{"formula": "alpha-N5P3", "sg": "C2/c", "case": "point defect Sn_P (site 1 of 2), 1 in 12", "xc": "SCAN", "calculated width of the largest electronic gap close to E_F [eV]": 3.632, "calculated energy separation between the highest filled and lowest empty states [eV]": 0.083, "experimental value": "N5P3 (amorphous): optical gap = 5.1 eV (film, approximate value)"}
{"formula": "Ca2O4Sn", "sg": "Imma", "case": "point defect Bi_Sn, 1 in 4", "xc": "TASK", "maximum spin magnetic moment on a single atom [μB]": 0.173}
{"formula": "Br5Na3Tl2", "sg": "C2/m", "case": "neutral point defect V_Br (6-fold site), 30-atom cell", "xc": "HSE06", "calculated width of the largest electronic gap close to E_F [eV]": 2.750, "calculated energy separation between the highest filled and lowest empty states [eV]": 0.448, "total spin moment per cell [μB]": 1, "maximum spin magnetic moment on a single atom [μB]": 0.131}
{"formula": "2H-CuO2Y", "case": "point defect Re_Y, 1 in 8", "xc": "PBEsol", "remark": "doubtful", "maximum spin magnetic moment on a single atom [μB]": 1.071}
{"formula": "AuBaSn3", "sg": "I4mm", "case": "(100)-oriented surface, 10.0 Å film", "xc": "LDA", "E_vac − E_F [eV]": 3.7}
{"formula": "CrIn2O6", "sg": "I-42m", "xc": "HSE06", "strong-absorption onset (α = 10 μm⁻¹) [eV]": 3.700, "optical reflectance for 589 nm light [%]": 15.92, "n(589 nm)": 2.328, "imaginary part of the refractive index at 589 nm": 0.000, "n(193 nm)": 1.814, "imaginary part of the refractive index at 193 nm": 1.259}
{"formula": "AgAlBaGe2", "sg": "I-4m2", "case": "neutral point defect Al_Ag, 25-atom cell, from the pure elements", "xc": "SCAN", "remark": "doubtful: it includes the strain energy of another functional's geometry", "defect formation energy [eV]": 0.2}
{"formula": "Ti6CuTe2", "sg": "P-62m", "case": "(10-10) surface, 18.3 Å film", "xc": "LDA", "N(E) within ~0.2 eV of E_F [states/eV per atom]": 1.222}
{"formula": "Cr2K2O8Pb", "sg": "R-3m", "case": "neutral point defect V_Cr, 26-atom cell", "xc": "DD-r²SCANH", "calculated width of the largest electronic gap close to E_F [eV]": 4.159, "calculated energy separation between the highest filled and lowest empty states [eV]": 4.159}
{"formula": "InB3P4", "sg": "P-4m2", "case": "Se substituting for P (next to 4 B), 6.25% Se", "xc": "PBEsol", "N(E) within ~0.4 eV of E_F [states/eV per atom]": 0.166}
{"formula": "PbS2", "sg": "Pa-3", "case": "point defect Al_Pb, 1 in 16", "xc": "AM05", "remark": "doubtful: it includes the strain energy of another functional's geometry", "energy of substitution [eV]": 0.0}
{"formula": "GeLaRh", "sg": "I4_1md", "case": "(110)-oriented surface, 6.1 Å film", "xc": "BEEF-vdW", "E_vac − E_F [eV]": 2.7}
{"formula": "C2Nb3Ta", "sg": "Pmn2_1", "case": "(100)-oriented surface, 7.7 Å film", "xc": "HSE06", "E_vac − E_F [eV]": 3.2}
{"formula": "BiO4Pd2", "sg": "P-1", "case": "point defect Pb_Bi, 1 in 4", "xc": "LDA", "remark": "doubtful: it includes the strain energy of another functional's geometry", "energy of substitution [eV]": 0.1}
{"formula": "CaRh9Y2", "sg": "C2/m", "xc": "HISS", "N(E) within ~0.4 eV of E_F [states/eV per atom]": 0.557}
{"formula": "GaPt3Sc4", "sg": "R-3m", "case": "(11-20)-oriented surface, 4.6 Å film", "xc": "r2SCAN", "nearest-neighbor distance averaged over all atoms [Å]": 2.666, "slab thickness between the outermost nuclei [Å]": 2.498, "shortest interatomic distance [Å]": 2.614}
{"formula": "Ag6As2Sr", "sg": "P4/mmm", "case": "neutral point defect Sr_Ag (site 3 of 3), 36-atom cell, from the pure elements", "xc": "r²SCAN+SOC", "remark": "doubtful: it includes the strain energy of another functional's geometry", "defect formation energy [eV]": -0.5}
{"formula": "MoReS4", "sg": "Pmmn", "case": "sheet, 2 layers", "xc": "r²SCAN+rVV10", "N(E) within ~0.2 eV of E_F [states/eV per atom]": 0.477}
{"formula": "Cu8Pt3", "sg": "C2/m", "case": "neutral point defect Cu_Pt (next to 11 Cu and 1 Pt), 33-atom cell, Pt-rich", "xc": "r²SCAN+SOC", "remark": "doubtful: it includes the strain energy of another functional's geometry", "defect formation energy [eV]": 0.6}
{"formula": "Al7Co5Cu2", "sg": "P4/mmm", "xc": "PBEsol", "bulk modulus [GPa]": 172}
{"formula": "In2GaN3", "sg": "P-3m1", "case": "(10-10) surface, 11.1 Å film", "xc": "PBEsol", "calculated band gap E_g [eV]": 0.0}
{"formula": "CGaTa3", "sg": "Cmcm", "case": "point defect Mo_Ta (15-fold site), 1 in 18", "xc": "HSE06", "N(E) within ~0.4 eV of E_F [states/eV per atom]": 0.299}
{"formula": "GaSi3Y3", "sg": "Imm2", "case": "(010)-oriented surface, 10.4 Å film", "xc": "PBEsol", "surface energy per unit area [J/m^2]": 1.7}
{"formula": "IrPt2S6", "sg": "C2/m", "xc": "rVV10", "minimum optical phonon frequency ω_min at the Γ point (imaginary modes negative) [1/cm]": 61.56}
{"formula": "MoSe3TeZr", "sg": "P3m1", "case": "point defect S_Se (site 3 of 3), 1 in 12", "xc": "r²SCAN+rVV10", "energy of substitution [eV]": -0.6}
{"formula": "Mg4RhNi", "sg": "I422", "case": "(100) surface, 12.4 Å film", "xc": "r²SCAN+rVV10", "calculated band gap E_g [eV]": 0.0}
{"formula": "Cu2NiO4Sn", "sg": "P2/m", "case": "point defect Cd_Cu (site 1 of 2), 1 in 8", "xc": "WC", "remark": "doubtful: the moment doesn't fit the electron count, so bands are partly filled on this k-mesh", "total spin moment per cell [μB]": 7.78, "maximum spin magnetic moment on a single atom [μB]": 1.514}
{"formula": "NbSc2Zn", "sg": "P4/mmm", "case": "(110)-oriented surface, 6.5 Å film", "xc": "r2SCAN", "N(E) within ~0.2 eV of E_F [states/eV per atom]": 0.982}
{"formula": "C2NbTaTi2", "sg": "P3m1", "case": "point defect Hf_Ta (site 1 of 2), 25% Hf", "xc": "r2SCAN", "N(E) within ~0.4 eV of E_F [states/eV per atom]": 0.703}
{"formula": "MnNi5Zn6", "sg": "Immm", "case": "(001)-oriented surface, 16.9 Å film", "xc": "HISS", "net magnetization [Bohr magnetons per atom]": 0.3}
{"formula": "MoO5Zr", "sg": "C2/c", "xc": "HSE06", "remark": "doubtful: it relaxed to a cell whose proportions differ from the given one's by over 8%", "E_form [eV atom⁻¹]": -2.6}
{"formula": "Bi4SbY5", "sg": "Immm", "case": "(100)-oriented surface, 4.4 Å film", "xc": "HSE06", "remark": "doubtful: it includes the strain energy of another functional's geometry", "surface energy per unit area [J/m^2]": 0.8}